Calculated properties

When (001)-oriented polar orthorhombic Hf0.5Zr0.5O2 (space group Pca2_1) between short-circuited (110)-oriented tungsten electrodes (8 cation planes thick, ordered alloy, bcc W strained to fit the film, abrupt single-domain model, polarization counted from cubic fluorite, with Ta in place of all the outermost cations and 1/2 O added for each outermost cation at its top interface, polarized toward the top interface) is calculated with HSE06 band edges on the r2SCAN+rVV10 line-up (remark: this method missed its lab check), the E_C − E_F at the interface that the polarisation points away from is 1.97 eV, the electron SBH at the interface on the head side of the polarization vector is 1.63 eV, the p-type Schottky barrier with polarisation pointing away from the interface is 3.80 eV and the hole SBH at the interface on the head side of the polarization vector is 4.14 eV.
We ran LDA on r2SCAN+rVV10 geometries on a shorted capacitor of polar (Pca21) HfO2 (001) between N-ended ZrN(111) electrodes (8 cation planes thick, rock-salt ZrN strained to fit the film, abrupt single-domain model, polarization counted from cubic fluorite) (remark: the same calculation in HSE06 missed its lab check; the electrode is strained by up to 6.9%; an electrode reconstructed) and found that its E_C − E_F at the interface that the polarisation points away from is 2.26 eV, its electron SBH at the interface on the head side of the polarization vector is 3.37 eV, its p-type Schottky barrier with polarisation pointing away from the interface is 2.11 eV and its hole SBH at the interface on the head side of the polarization vector is 1.01 eV.
We ran HSE06 band edges on the r2SCAN+rVV10 line-up on a short-circuited WN(0001)/AlN(0001)/WN(0001) capacitor with a wurtzite film and N-terminated electrodes (single-domain film of 8 cation layers, abrupt interfaces, NiAs-type WN coherently strained to the film) (remark: this method missed its lab check; an electrode reconstructed; sensitive to spin) and found that its E_C − E_F at the interface that the polarisation points away from is 4.13 eV, its electron SBH at the interface on the head side of the polarization vector is 4.24 eV, its p-type Schottky barrier with polarisation pointing away from the interface is 1.55 eV and its hole SBH at the interface on the head side of the polarization vector is 1.44 eV.
When a (001)-oriented SrRuO3/P4mm-BaTiO3/SrRuO3 heterostructure with RuO2-terminated electrodes under short-circuit boundary conditions (single-domain BaO-terminated slab, 21 cation layers thick, cubic perovskite SrRuO3 constrained to the slab's in-plane lattice, abrupt contacts) is calculated with TASK on r2SCAN+rVV10 geometries (remark: the same calculation in HSE06 missed its lab check; sensitive to spin; a band edge is near the Fermi level in r2SCAN+rVV10, so carriers may spill into the film), the E_C − E_F at the interface that the polarisation points away from is 1.33 eV, the electron SBH at the interface on the head side of the polarization vector is 0.39 eV, the p-type Schottky barrier with polarisation pointing away from the interface is 1.28 eV and the hole SBH at the interface on the head side of the polarization vector is 2.22 eV.
We ran spin-polarized r2SCAN+rVV10 on geometries relaxed without spin on a short-circuited WN(0001)/Al0.67Sc0.33N(0001)/WN(0001) capacitor with a wurtzite film and W-terminated electrodes (single-domain ordered alloy film of 8 cation planes, less abundant cation in zigzag chains, atomically sharp contacts to NiAs-type WN strained to the film) (remark: the same calculation in HSE06 missed its lab check) and found that its E_C − E_F at the interface that the polarisation points away from is 0.59 eV, its electron SBH at the interface on the head side of the polarization vector is 1.55 eV, its p-type Schottky barrier with polarisation pointing away from the interface is 2.76 eV and its hole SBH at the interface on the head side of the polarization vector is 1.81 eV.
We ran TASK on r2SCAN+rVV10 geometries on a metal–ferroelectric–metal stack (P4mm BaTiO3 (001) film, IrAl (001) electrodes with Ir termination, short-circuited) (16 cation planes thick, ending in TiO2 below and BaO above, CsCl-type IrAl strained to fit the film, abrupt single-domain model, polarized away from the top interface) (remark: the same calculation in HSE06 missed its lab check; the electrode is strained by up to 6.2%; carriers spilled into the film in r2SCAN+rVV10, so barriers and fields reflect a pinned band edge, not the interface) and found that its E_C − E_F at the interface that the polarisation points away from is -0.19 eV, its electron SBH at the interface on the head side of the polarization vector is -0.09 eV, its p-type Schottky barrier with polarisation pointing away from the interface is 2.82 eV and its hole SBH at the interface on the head side of the polarization vector is 2.71 eV.
When a capacitor at V = 0 (film: wurtzite Al0.67Sc0.33N (0001), both electrodes: RhAl (001) with Rh termination) (single-domain ordered alloy film of 8 cation planes, less abundant cation in zigzag chains, atomically sharp contacts to CsCl-type RhAl strained to the film) is calculated with HSE06 band edges on the r2SCAN+rVV10 line-up (remark: this method missed its lab check; the electrode is strained by up to 5.3%), the E_C − E_F at the interface that the polarisation points away from is 2.20 eV, the electron SBH at the interface on the head side of the polarization vector is 1.26 eV, the p-type Schottky barrier with polarisation pointing away from the interface is 1.77 eV and the hole SBH at the interface on the head side of the polarization vector is 2.70 eV.
When a shorted capacitor of wurtzite AlN (0001) between Ru(0001) electrodes (10 cation planes thick, hcp Ru strained to fit the film, abrupt single-domain model) is calculated with r2SCAN+rVV10 (remark: the same calculation in HSE06 missed its lab check; sensitive to the k-mesh), the E_C − E_F at the interface that the polarisation points away from is 3.03 eV, the electron SBH at the interface on the head side of the polarization vector is 3.20 eV, the p-type Schottky barrier with polarisation pointing away from the interface is 1.90 eV and the hole SBH at the interface on the head side of the polarization vector is 1.72 eV.
We ran PBEsol on r2SCAN+rVV10 geometries on a (001)-oriented SrRuO3/P4mm-PbTiO3/SrRuO3 heterostructure with RuO2-terminated electrodes under short-circuit boundary conditions (17 cation planes thick, ending in PbO, cubic perovskite SrRuO3 strained to fit the film, abrupt single-domain model, with Ba in place of all the outermost cations at its top interface, polarized away from the top interface) (remark: the same calculation in HSE06 missed its lab check; sensitive to spin; a band edge is near the Fermi level in r2SCAN+rVV10, so carriers may spill into the film) and found that its E_C − E_F at the interface that the polarisation points away from is 1.25 eV, its electron SBH at the interface on the head side of the polarization vector is -0.06 eV, its p-type Schottky barrier with polarisation pointing away from the interface is 0.37 eV and its hole SBH at the interface on the head side of the polarization vector is 1.68 eV.
We ran PBEsol with a finer k-mesh on r2SCAN+rVV10 geometries on a wurtzite-phase Al0.75Sc0.25N (0001) layer between two grounded Hf (0001) contacts (monodomain ordered-alloy slab of 8 cation planes, minority cations forming zigzag chains, hcp Hf strained to be commensurate with the slab) (remark: the same calculation in HSE06 missed its lab check; an interface reacted) and found that its E_C − E_F at the interface that the polarisation points away from is 0.79 eV, its electron SBH at the interface on the head side of the polarization vector is 1.51 eV, its p-type Schottky barrier with polarisation pointing away from the interface is 2.84 eV and its hole SBH at the interface on the head side of the polarization vector is 2.12 eV.
When a ferroelectric Pca2_1 Hf0.5Zr0.5O2(001) film sandwiched between Ti-terminated TiN(111) electrodes under short-circuit conditions (8 cation planes thick, ordered alloy, at -1% biaxial strain, rock-salt TiN strained to fit the film, abrupt single-domain model, polarization counted from cubic fluorite) is calculated with HSE06 band edges on the r2SCAN+rVV10 line-up (remark: this method missed its lab check), the E_C − E_F at the interface that the polarisation points away from is 1.46 eV, the electron SBH at the interface on the head side of the polarization vector is 1.34 eV, the p-type Schottky barrier with polarisation pointing away from the interface is 4.35 eV and the hole SBH at the interface on the head side of the polarization vector is 4.47 eV.
We ran r2SCAN+rVV10 on a capacitor at V = 0 (film: wurtzite Al0.67Sc0.33N (0001), both electrodes: TiN (111) with Ti termination) (8 cation planes thick, ordered alloy with zigzag chains of the rarer cation, at +1% biaxial strain, rock-salt TiN strained to fit the film, abrupt single-domain model) (remark: the same calculation in HSE06 missed its lab check) and found that its E_C − E_F at the interface that the polarisation points away from is 0.61 eV, its electron SBH at the interface on the head side of the polarization vector is 1.66 eV, its p-type Schottky barrier with polarisation pointing away from the interface is 2.68 eV and its hole SBH at the interface on the head side of the polarization vector is 1.64 eV.